## CF3C(O)CCOH(ads) → CF3C(O)CCO(ads) + H(ads) on the Rh(100) surface
RPBE//rev-vdW-DF2 results
reaction barrier measured from the adsorbed reactant: 1.27 eV
transition-state energy referenced to the vapor-phase reactant: -1.56 eV

## reaction MoO2(acac)2* → MoO2(acac)* + acac* on Mo(110) precovered with 9.1 O per nm², 1.75 nm² cell, acac: acetylacetonate
r2SCAN+rVV10//rev-vdW-DF2 results
remark: the same calculation in rev-vdW-DF2 missed its lab check on clean surfaces' barriers; the barrier may be too high, as the path starts above the reactants' lowest state; DFT didn't follow the whole path
reaction barrier measured from the adsorbed reactant: 1.22 eV
transition-state energy referenced to the vapor-phase reactant: -4.51 eV
transition-state destabilisation relative to the clean surface, both energies referenced to the gas (positive = less stable): 2.06 eV

## reaction RuO(dmbd)* → Ru(dmbd)* + O* on Ru(10-11), dmbd: 2,3-dimethylbutadiene
rev-vdW-DF2 results
remark: this method missed its lab check
reaction barrier measured from the adsorbed reactant: 0.04 eV

## CoI2* → CoI* + I* on Co/Si-terminated CoSi2(110)
r2SCAN+rVV10//rev-vdW-DF2 results
remark: the same calculation in rev-vdW-DF2 missed its lab check; DFT didn't follow the whole path; the top lies below the separated reactants or products
reaction barrier measured from the adsorbed reactant: -0.12 eV

## dissociation of adsorbed Ir(CH2CHCH2)(CO)3 to adsorbed Ir(CH2CHCH2)(CO)2 and CO on the Ir(111) surface with NH preadsorbed at a coverage of 5.6 nm⁻², slab cell with a surface area of 1.61 nm²
optB88-vdW//rev-vdW-DF2 results
remark: the same calculation in rev-vdW-DF2 missed its lab check on clean surfaces' barriers; a bond is so stretched that an adsorbate may be little more than its pieces; a ligand is bound by another atom than usual; the layer rearranges into a higher form than its reference, and a lower one may exist; an adsorbed state may be short-lived; the layer has a lower arrangement that the search missed; the search may have missed a lower arrangement of the layer
reaction barrier measured from the adsorbed reactant: 0.03 eV

## the reaction Si2H6* → 2 SiH3* on Si-terminated tetragonal MoSi2(112) precovered with 6.5 Br per nm², 1.24 nm² cell
RPBE//rev-vdW-DF2 results
remark: the surface itself rearranges; the layer has a lower arrangement that the search missed; DFT didn't follow the whole path; the reactant is unbound in this method, so this means little
reaction barrier measured from the adsorbed reactant: 2.74 eV

## the reaction AlH(CH3)2* → AlH(CH3)* + CH3* on Al-terminated RuAl(100) precovered with 1.9 tmm per nm², 1.07 nm² cell, tmm: trimethylenemethane
rev-vdW-DF2 results
remark: this method missed its lab check on clean surfaces' barriers
reaction barrier measured from the adsorbed reactant: 1.08 eV
Ea,rev (from separately adsorbed products): 0.68 eV
transition-state energy referenced to the vapor-phase reactant: -0.91 eV
transition-state destabilisation relative to the clean surface, both energies referenced to the gas (positive = less stable): 0.41 eV

## reaction Al(CH3CH(CH2)CH3)3* → Al(CH3CH(CH2)CH3)2* + CH3CH(CH2)CH3* on Al/Ni-terminated NiAl(110) precovered with 1.2 iPr-amd per nm², 1.64 nm² cell, iPr-amd: N,N'-diisopropylacetamidinate
optB88-vdW//rev-vdW-DF2 results
remark: the same calculation in rev-vdW-DF2 missed its lab check on clean surfaces' barriers; it may split as it lands; getting through the layer probably has a higher barrier
reaction barrier measured from the adsorbed reactant: 0.24 eV

## the reaction Ti(CH3CH(CH3)O)* → Ti* + CH3CH(CH3)O* on Si/Ti-terminated Ti5Si3(0001)
rev-vdW-DF2 results
remark: this method missed its lab check; the program warned about an electronic state
reaction barrier measured from the adsorbed reactant: 0.68 eV

## reaction C2* → 2 C* on Al/Co-terminated CoAl(110) precovered with 14.3 Al per nm², slab cell with a surface area of 0.91 nm²
RPBE//rev-vdW-DF2 results
remark: an adsorbed state may be short-lived; the barrier may be too high, as the path starts above the reactants' lowest state; the surface itself rearranges
reaction barrier measured from the adsorbed reactant: 1.10 eV

## reaction Ni(EtCp)2* → Ni(EtCp)* + (EtCp)* on Ni/Si-terminated NiSi(111) precovered with 1.3 (EtCp) per nm², slab cell with a surface area of 1.54 nm²
optB88-vdW//rev-vdW-DF2 results
remark: the same calculation in rev-vdW-DF2 missed its lab check on clean surfaces' barriers; DFT didn't follow the whole path
reaction barrier measured from the adsorbed reactant: 1.35 eV
Ea,rev (from separately adsorbed products): 3.70 eV

## Hf(HCl)(NH)Cl3(ads) → Hf(NH)Cl3(ads) + HCl(ads) on mixed-terminated (Hf/N) HfN(100)
rev-vdW-DF2 results
remark: this method missed its lab check; freeing the products takes more than this barrier; only an estimate, as no saddle converged; a reactant or product has no intact minimum
reaction barrier measured from the adsorbed reactant: 0.25 eV

## reaction Al(N(CH3)2)2(Me-amd)* → Al(N(CH3)2)2* + Me-amd* on Al/Cu-terminated θ-CuAl2(101), Me-amd: N,N'-dimethylacetamidinate
RPBE//rev-vdW-DF2 results
remark: the surface itself rearranges
reaction barrier measured from the adsorbed reactant: 0.44 eV
transition-state energy referenced to the vapor-phase reactant: 0.31 eV

## elementary step H2* → 2 H* on the Si termination of tetragonal WSi2(112) at a precoverage of 9.6 H nm⁻², slab cell with a surface area of 1.24 nm²
r2SCAN+rVV10//rev-vdW-DF2 results
remark: the same calculation in rev-vdW-DF2 missed its lab check on clean surfaces' barriers
reaction barrier measured from the adsorbed reactant: 1.41 eV
transition-state energy referenced to the vapor-phase reactant: 1.34 eV
transition-state destabilisation relative to the clean surface, both energies referenced to the gas (positive = less stable): 0.79 eV

## the reaction CH3CH(CH3)NH* → CH3CH(CH3)N* + H* on Al/Cu-terminated η2-CuAl(001) (axes b < c < a)
RPBE//rev-vdW-DF2 results
reaction barrier measured from the adsorbed reactant: 1.57 eV